Calculated properties

## gas-phase formation of Ru(CH₃O)Cl(CO)₃ and HCl from RuCl₂(CO)₃ and CH₃OH by protonolysis
ωB97X-D3(BJ) results
Ru-O distance (new bond, first product): 1.91 Å
Mayer bond order of the new Ru-O bond in the first product: 0.76
partial atomic charge (Hirshfeld) on Ru in product 1: 0.41 e
length of the newly formed H–Cl bond in the second product: 1.28 Å
Mayer bond order (MBO) of the newly formed H–Cl bond in the second product: 0.99

## second transition state in the aqueous cleavage of the Si-Si bond of SiF₃-SiH₂F (a cluster model of silicon) by HF₂⁻, 3 further explicit waters, etchant at 1 mol/L, associative path; at this point: Si-F forms, Si-O breaks and 3 H transfers
B3LYP-D4/C-PCM results
interatomic distance r(Si-Si) for the bond to the departing group: 2.311 Å
imaginary frequency (absolute value): 132 1/cm

## amorphous Ga-Zn oxide (Ga:Zn = 1:2), H atom (neighbours Ga at 1.65 Å (which has 3 O), Zn at 1.95 Å (3 O); nearest O at 2.82 and 2.83 Å) at an O vacancy holding two H (charge +2; as one H on metal and a hydroxyl; the missing O was bonded to 1 Ga and 3 Zn; nearest metals Ga at 1.7 Å, Zn at 2.1 Å, Zn at 2.3 Å, Zn at 2.9 Å and Ga at 3.4 Å)
LAK on r²SCAN geometries results
remark: such values missed their lab check, which had only other elements; a learned potential made the glass
²H C_Q: 0.063 MHz
quadrupolar asymmetry parameter ηQ: 0.22

## aqueous reaction with reactants CH₃C(O)OOH and SiH(CH₃)₃ and products CH₃COOH and Si(OH)(CH₃)₃, un-ionized molecules at 1 M in pure water, without explicit solvation
r²SCAN-D4/SMD//B3LYP-D4 results
remark: checked against only a few measurements
ΔrG(25 °C): -425.7 kJ/mol

## reaction of adsorbed Al(CH₃)₃ with adsorbed ZrF₄ to adsorbed Al(CH₃)₃F and adsorbed ZrF₃ on Al-terminated D0₂₃-ZrAl₃(110)
optB88-vdW//rev-vdW-DF2 results
remark: the same calculation in rev-vdW-DF2 missed its lab check; the barrier may be too low, as DFT didn't follow the whole path
activation barrier from reactants adsorbed at infinite separation: 1.42 eV

## amorphous In-Ga-Zn oxide (In:Ga:Zn = 2:1:2), In atom (bonded to 5 O; to 6 O without the defect; 2.45 Å from the defect) at an O vacancy (charge 0; the missing O was bonded to 2 In and 2 Ga; nearest metals In at 1.9 Å, Ga at 2.1 Å, Ga at 2.2 Å, In at 2.4 Å and Zn at 2.9 Å)
r²SCAN results
remark: such values missed their lab check, which had only other elements; a learned potential made the glass; it may ionize in a larger cell
¹¹⁵In NMR quadrupolar coupling parameter C_Q: 240 MHz
quadrupolar asymmetry parameter ηQ: 0.06

## Al₃O₃N (amorphous), reaction Al-O + HBr → Al-Br + H-O of one molecule with one Al-O bond, one site selected as typical, initial bond length 1.84 Å, attacked Al linked to 4 O and 1 N, leaving-group O to 3 Al at 95° and 122° to the bond being broken
r²SCAN+rVV10 results
remark: a learned potential made the glass; other bonds change too
zero-point energy correction to the pre-reaction complex energy (relative to the free gas and the empty glass): 0.09 eV

## Cu at the coincidence interface of Ir(111) with N-terminated WC-type TaN(0001), one solute atom per 1.02 nm², matched at 16:13 surface cells, rotated by 13.9°, TaN strained by 2.7% and 2.7%
RPBE results
remark: the same calculation in r2SCAN missed its lab check; an idealized interface, with no sites tried inside the TaN; the fracture surfaces are metastable
Rice-Wang strengthening energy per solute atom (positive = strengthening, negative = embrittling), solute remaining on the Ir surface: -1.20 eV

## gaseous CoCp(NCMe), name: (acetonitrile)(cyclopentadienyl)cobalt
PBE0-D3(BJ)//ωB97X-D3(BJ) results
remark: not checked against measurements; a ground state's spin is unsure; the ion may have a lower form
adiabatic electron affinity (AEA): 0.80 eV

## galena (PbS), As interstitial
r²SCAN+rVV10 with HSE06 band edges results
remark: a lower state may be missing; the guest may have taken a host atom's site; spin-orbit coupling matters here, and is left out; a charge may not be stable; this method missed its lab check
transition level ε(1+/3+) measured from the VBM: 0.28 eV
transition level ε(1+/3+) measured down from the CBM: 0.53 eV

## rutile TiO₂ (No. 136), W replacing Ti, charge 0, spin 1, about Cs symmetry, nucleus: Ti with 6 O at 1.99 to 2.06 Å, with the most spin
HSE06 results
remark: not checked against measurements
CQ(⁴⁷Ti): 30.9 MHz
electric field gradient asymmetry parameter: 0.22

## single Si atom adsorbed on Al(100)
r²SCAN+rVV10 results
energy change for site exchange with a surface atom: 0.565 eV

## second transition state in the aqueous cleavage of the Si-O bond of Si(OH)3-OH by OH⁻, 1 further explicit water, etchant at 1 mol/L, associative path; at this point: Si-O breaks and H transfer
B3LYP-D4/C-PCM results
Si-O bond distance (bond to the leaving group): 2.357 Å
imaginary frequency (absolute value): 218 1/cm

## TiAl (No. 123), unsupported Ø 0.93 nm nanowire with [110] axial orientation, made, indices of the four-atom cell, 12 atoms per repeat (Al₆Ti₆), 300 K, axial current
RPBE on rescaled r²SCAN geometries results
remark: not checked against measurements; a lower magnetic state may have been missed
G_ball (ΔEF = -0.2 eV): 4.77 G₀
G_ball (ΔEF = -0.1 eV): 3.99 G₀
G_ball (ΔEF = +0.1 eV): 3.77 G₀
G_ball (ΔEF = +0.2 eV): 4.20 G₀

## C substituting for N at the (11-21) twin boundary in WC-type TaN, one solute atom per 0.66 nm²
PBEsol results
remark: not checked against measurements
impurity segregation energy at the most favourable site with respect to a substitutional lattice site in bulk TaN (negative = exothermic): -0.14 eV

## the aqueous oxidation of the Si-Si bond of SiH2(OH)-SiH3 (a cluster model of silicon) by ClO⁻, 3 further explicit waters, etchant at 1 mol/L, one-step oxidation
ωB97M-V/SMD//B3LYP-D4 results
remark: this method missed its lab check; only the oxidant's O transfer was searched, and its Cl transfer may be much faster
overall free-energy barrier ΔG‡ (25 °C, largest climb from the reactants or any earlier minimum): 36.9 kJ/mol
log₁₀(k_TST/s⁻¹) per bond (25 °C, [etchant] = 1 M): 6.3
log k2 (Eyring, per bond, k2 in M⁻¹ s⁻¹, 25 °C, infinite dilution): 6.3

## clean GaAs(110) surface after uptake of 8.9 F atoms/nm², reaction 1/2 F2(g) → F(surface), A = 1.35 nm² per surface cell
RPBE//r²SCAN+rVV10 results
remark: r2SCAN+rVV10 missed its lab check on metals; a rebuilt layer, which a real surface needn't reach
coverage-averaged reaction energy, 0 → this coverage: -3.06 eV
mean ΔE_rxn from 5.9 nm⁻² up to this coverage: -2.77 eV

## Pca2₁ ZrO₂ with Sr on 6.25% and W on 6.25% of the cation sites, 0 GPa, one Zr₂₈Sr₂W₂O₆₄ quasirandom supercell, spatially uniform +P to −P switching, tetragonal pathway
LDA results
remark: the same calculation in r2SCAN+rVV10 missed its lab check; probably an upper bound; real films switch at far lower fields
forward intrinsic coercive field (maximum-slope estimate from the switching path): 6.0 MV/cm
intrinsic switching field from the maximum slope of the energy path, backward: 7.9 MV/cm

## 4H-SiC, complex formed by vanadium replacing Si and Cl replacing C, in the hh configuration (C on h, Si on h), M = 2 μB (q = 0) and 3 μB (q = -1), metastable structure at q = 0
HISS + one-dimensional multiphonon theory with HSE06 coupling results
remark: the spin is unsure; depends on the cell's size; from an extrapolated curve; such values missed their lab check badly, and real capture can be far faster
direct multiphonon electron capture cross-section at room temperature, charge state 0: 3e-14 cm²

## monoclinic ZrO2 (P21/c), Mg on Zr's site next to Y on Zr's site, charge 0, spin 1/2, about C1 symmetry, nucleus: O with 1 O at 1.32 Å, 1 Mg at 2.30 Å and 1 Zr at 2.32 Å, with the most spin
PBEsol on HSE06 geometries results
remark: the sign means little, as η is near 1
quadrupolar coupling constant χ of oxygen-17: 13.6 MHz

## (101) surface of α-cristobalite SiO₂ with 4.9 Q³ silanols/nm², gain peak (mostly the O-H stretch of OH bonded to Si) in the infrared difference spectrum (after less before, reacting groups only, field normal to the surface, 20 cm-1 line width) of the step O-HfBr3* + H2O → O-HfBr2(OH)* + HBr (earlier: HfBr4 binds at O-H and loses Br as HBr), A_cell = 1.6 nm²
r²SCAN+rVV10 results
remark: such values missed their lab check in r2SCAN+rVV10; the product may have lower forms
harmonic vibrational frequency: 3794 1/cm

## gaseous SnMe3(NiPr2), name: (diisopropylamido)trimethyltin
B2GP-PLYP-D3(BJ)//ωB97X-D3(BJ) results
remark: not checked against measurements; the ion is at best metastable
adiabatic electron affinity (AEA): -0.58 eV
vertical electron detachment energy of the anion: 0.86 eV

## otherwise bare GaP(110), reaction AsHC(CH3)3* → AsH* + H* + CH2C(CH3)2(g) (β-hydride elimination; the group's β H atom goes to a surface P atom that is bonded to its site) at two bonded surface atoms (Ga-AsHC(CH3)3 and P-H), lateral cell area of 1.25 nm²
transition-state theory on HSE06-D3(BJ)//r²SCAN+rVV10 results
remark: not checked against measurements; a lower path may exist
log10(k/s⁻¹) at 400 °C: -4.5
log10(k/s⁻¹) at 550 °C: -1.0
log10(k/s⁻¹) at 700 °C: 1.5

## amorphous oxide of In and Zn in the atomic ratio 2:1, O atom (bonded to 3 In and 2 Zn at 2.18 to 2.35 Å), non-defective cell, melt-quench realization 5
HSE06 on r²SCAN geometries results
remark: such values missed their lab check; a learned potential made the glass
¹⁷O QCC (C_Q): 2.41 MHz

## interstitial C near the a-Al₂O₃/a-InGaZn₄O₇ interface, 1.3 Å into the amorphous Al2O3 from interface 2, bonded to 2 O + 1 Zn at charge +2, bonded to 1 Al + 1 In + 2 O at charge 0
HSE06 results
remark: one site in one model; shallow levels aren't counted; its depth differs with its charge
most stable charge state over the full EF range of the a-InGaZn₄O₇ bandgap: 2 e

## formation of CH₃N(CH₂)NH₂* and H* from (CH₃)₂NNH₂* on the Rh(111) slab with Cp preadsorbed at a surface density of 1.9 nm⁻², lateral cell area: 1.57 nm²
RPBE//rev-vdW-DF2 results
remark: the reactant is unbound in this method, so this means little
forward activation barrier from the adsorbed reactant: 0.92 eV

## antipolar Pbca-HfO₂ with 6.25% of the host cations replaced by gadolinium and 1.56% of the oxygen sites left vacant to compensate, on a (111) polar-phase template at +3% epitaxial strain, in its own energetically favored orientation, one Hf₃₀Gd₂O₆₃ quasirandom configuration
r²SCAN+rVV10 results
effective coordination number around Gd: 7.0
average first-shell bond length of Gd: 2.347 Å
effective coordination number around Hf: 6.6
average first-shell bond length of Hf: 2.144 Å
effective coordination number around O: 3.3
average first-shell bond length of O: 2.151 Å

## (10-10) face of beta-Si₃N₄ carrying 4.5 NH₂ and 4.5 NH groups per square nanometer, etch step (*N)3Si(NH2) + HCl(g) → (*N)2SiCl(NH2) + *NH (HCl breaking the Si-N back bond), 1.32 nm² slab model
rev-vdW-DF2//r²SCAN+rVV10 results
remark: r2SCAN+rVV10 missed its lab check on barriers; a higher saddle may lie on the way; the saddle covers only a later part of the step; the saddle covers only part of the step
reverse barrier height: 0.22 eV

## In-Ga-Zn oxide (amorphous, 5:1:6 metal atomic ratio), O atom (bonded to 1 In, 1 Ga and 2 Zn; to 1 Ga and 2 Zn without the defect; 2.94 Å from the defect) at interstitial H (charge -1; as H on metal; nearest metals Zn at 1.6 Å, In at 2.0 Å, Zn at 2.4 Å, Zn at 2.6 Å and Zn at 3.2 Å)
r²SCAN results
remark: not checked against measurements; a learned potential made the glass; usually not the lowest form at this charge; includes a lasting rearrangement of the glass; without the cell's charged background, about 0.2 eV higher per unit of positive charge; with the core hole its sign may differ
initial-state O 1s binding energy relative to the average for oxygen in the defect-free film: -0.03 eV
O 1s BE shift (initial state only, same atom, defective minus pristine): 0.61 eV

## amorphous In-Ga-Zn oxide (In:Ga:Zn = 1:2:1), Ga atom (neighbours O at 1.85, 1.86 and 1.87 Å; H at 1.56 Å; nearest metal In at 3.12 Å; 1.56 Å from the defect) at interstitial H (charge -1; as H on metal; nearest metals Ga at 1.6 Å, Zn at 2.6 Å, Ga at 2.8 Å, Zn at 2.9 Å and In at 3.0 Å)
LAK ΔSCF on r²SCAN geometries results
remark: not checked against measurements; a learned potential made the glass; usually not the lowest form at this charge; includes a lasting rearrangement of the glass; without the cell's charged background, about 0.2 eV higher per unit of positive charge
Ga 2p chemical shift in binding energy, referenced to the average of all Ga sites in the defect-free film: -0.62 eV

## non-crystalline Al₂O₃ on the (-201) plane of beta-phase Ga₂O₃, O vacancy with added 2 H (charge +2; 0.6 Å into the amorphous Al2O3 from the interface; nearest its centre are H at 0.8 Å, H at 1.5 Å and Al at 2.1 Å) in a stack
PBEsol on HSE06 geometries results
remark: atoms' shifts narrowly missed their lab check; one small model of the interface; the glass has partly ordered; atoms move off their sites
defect-induced O 1s BE shift in the initial-state approximation (one atom, 2.8 Å from the defect center): 0.48 eV
defect-induced O 1s BE shift in the initial-state approximation (one atom, 2.9 Å from the defect center): 1.77 eV
defect-induced initial-state O 1s binding-energy shift for one atom 3.0 Å from the defect center (lower-valued of 2 site types at that distance): 0.71 eV
defect-induced O 1s core-level binding energy shift (initial-state approximation, single atom at 3.0 Å from the defect centre, higher-valued of 2 groups there): 1.21 eV
defect-induced Ga 2p BE shift in the initial-state approximation (one atom, 3.1 Å from the defect center): 0.47 eV
defect-induced O 1s BE shift in the initial-state approximation (one atom, 3.1 Å from the defect center): 0.68 eV

## zircon-type HfSiO₄, complex formed by a H interstitial and Y replacing Hf, charge +1, spin 1/2, about C1 symmetry, nucleus: Y with 8 O at 2.14 to 2.63 Å and 1 H at 2.62 Å, part of the defect, 2.63 Å from the atom with the most spin
HSE06 results
remark: the isotropic part lacks core polarization
smallest-magnitude principal component of A(⁸⁹Y): 1.73 MHz
intermediate-magnitude principal value of the ⁸⁹Y hyperfine tensor: 4.59 MHz
largest-magnitude principal value of the ⁸⁹Y hyperfine tensor: 4.89 MHz